When substitutional In on the Ge site in LaMnGe in P4/nmm (1-in-8 replacement) is calculated with PBEsol+DMFT, the largest local d moment surviving at long times in the paramagnet is 3.610 μ_B and the largest instantaneous d-shell magnetic moment is 3.749 μ_B.
When ZrNbFeCo3 in R3m is calculated with PBEsol+DMFT, the largest local d moment surviving at long times in the paramagnet is 0.877 μ_B, the largest instantaneous d-shell magnetic moment is 1.974 μ_B and the ratio of the quasiparticle effective mass to the band mass is 1.604.
When ScFeIrRh in F-43m is calculated with PBEsol+DMFT, the largest local d moment surviving at long times in the paramagnet is 2.929 μ_B and the largest instantaneous d-shell magnetic moment is 3.065 μ_B.
We ran PBEsol+DMFT on La4FeCo3Sn4N4 in I-42m and found that its largest local d moment surviving at long times in the paramagnet is 2.128 μ_B and its largest instantaneous d-shell magnetic moment is 2.435 μ_B.
We ran PBEsol+DMFT on Ti8C5 in R-3m and found that its largest local d moment surviving at long times in the paramagnet is 0.095 μ_B and its largest instantaneous d-shell magnetic moment is 1.559 μ_B.
We ran PBEsol+DMFT on MgInVO4 in Imma and found that its largest local d moment surviving at long times in the paramagnet is 1.964 μ_B and its largest instantaneous d-shell magnetic moment is 2.148 μ_B.
We ran PBEsol+DMFT on Nb3Hg2 in I4/mmm and found that its largest local d moment surviving at long times in the paramagnet is 0.104 μ_B, its largest instantaneous d-shell magnetic moment is 1.775 μ_B and its ratio of the quasiparticle effective mass to the band mass is 1.111.
When Mg3Ni5O8 in R-3m is calculated with PBEsol+DMFT (remark: not the ground state), the largest local d moment surviving at long times in the paramagnet is 1.892 μ_B and the largest instantaneous d-shell magnetic moment is 1.919 μ_B.
When Ni5Si(010) surface in Cmmm (15.3 Å thick) is calculated with PBEsol+DMFT, the largest local d moment surviving at long times in the paramagnet is 0.242 μ_B, the largest instantaneous d-shell magnetic moment is 1.012 μ_B and the ratio of the quasiparticle effective mass to the band mass is 1.781.
We ran PBEsol+DMFT on substitutional Mo on the Ni site in L12 MnNi3 in Pm-3m (4.17% Mo-doped) and found that its largest local d moment surviving at long times in the paramagnet is 3.430 μ_B and its largest instantaneous d-shell magnetic moment is 3.611 μ_B.
When Pb substituting for Al (site 2 of 2) in Fe4Al3Ge in P4/mmm (1 in 12) is calculated with PBEsol+DMFT, the largest local d moment surviving at long times in the paramagnet is 0.523 μ_B and the largest instantaneous d-shell magnetic moment is 1.719 μ_B.
We ran PBEsol+DMFT on a neutral Nb-site vacancy in TiNbAl2 in P4/mmm (supercell of 32 atoms) and found that its largest local d moment surviving at long times in the paramagnet is 0.189 μ_B and its largest instantaneous d-shell magnetic moment is 1.727 μ_B.
When Pt2Fe3Si2 in C2/m is calculated with PBEsol+DMFT, the largest local d moment surviving at long times in the paramagnet is 1.773 μ_B, the largest instantaneous d-shell magnetic moment is 2.325 μ_B and the ratio of the quasiparticle effective mass to the band mass is 3.668.
We ran PBEsol+DMFT on substitutional Ga on the Al site (site 2 of 2) in MnFeAl2 in I-4m2 (1-in-18 replacement) and found that its largest local d moment surviving at long times in the paramagnet is 2.717 μ_B and its largest instantaneous d-shell magnetic moment is 3.068 μ_B.
When substitutional Ga on the Ge site in Mn6Ge2P in P-62m (1-in-6 replacement) is calculated with PBEsol+DMFT, the largest local d moment surviving at long times in the paramagnet is 2.620 μ_B and the largest instantaneous d-shell magnetic moment is 3.006 μ_B.
We ran PBEsol+DMFT on Ir2PtCo3 in P4/mmm and found that its largest local d moment surviving at long times in the paramagnet is 0.618 μ_B, its largest instantaneous d-shell magnetic moment is 1.598 μ_B and its ratio of the quasiparticle effective mass to the band mass is 1.723.
When a thin (110)-oriented layer of WNi2 (roughly 11 Å in thickness, a {111} face of the cubic parent, outermost nickel substituted with palladium) is calculated with PBEsol+DMFT, the largest local d moment surviving at long times in the paramagnet is 0.038 μ_B, the largest instantaneous d-shell magnetic moment is 1.047 μ_B and the ratio of the quasiparticle effective mass to the band mass is 1.106.
When a two-dimensional structure of InRhF6 in C2/m (1-layer) is calculated with PBEsol+DMFT, the largest local d moment surviving at long times in the paramagnet is 0.051 μ_B and the largest instantaneous d-shell magnetic moment is 0.784 μ_B.
When substitutional Pd on the Zn site in ZnTe in P6_422 (1-in-12 replacement) is calculated with PBEsol+DMFT, the largest local d moment surviving at long times in the paramagnet is 0.061 μ_B and the largest instantaneous d-shell magnetic moment is 0.625 μ_B.
We ran PBEsol+DMFT on IrNi3 in P4/mmm and found that its largest local d moment surviving at long times in the paramagnet is 0.350 μ_B, its largest instantaneous d-shell magnetic moment is 1.056 μ_B and its ratio of the quasiparticle effective mass to the band mass is 1.812.
When VGe3O8 in Immm is calculated with PBEsol+DMFT, the largest local d moment surviving at long times in the paramagnet is 1.009 μ_B and the largest instantaneous d-shell magnetic moment is 1.542 μ_B.
When MoPt2S5Te in Cm is calculated with PBEsol+DMFT, the largest local d moment surviving at long times in the paramagnet is 0.093 μ_B and the largest instantaneous d-shell magnetic moment is 1.737 μ_B.
When V2SnPtS7Te in Cm is calculated with PBEsol+DMFT, the largest local d moment surviving at long times in the paramagnet is 1.103 μ_B, the largest instantaneous d-shell magnetic moment is 2.038 μ_B and the ratio of the quasiparticle effective mass to the band mass is 2.103.
When Al substituting for Co (next to 9 Co and 3 Ni) in Co3Ni2Cu2 in R3m (16.7% Al) is calculated with PBEsol+DMFT, the largest local d moment surviving at long times in the paramagnet is 1.045 μ_B and the largest instantaneous d-shell magnetic moment is 1.680 μ_B.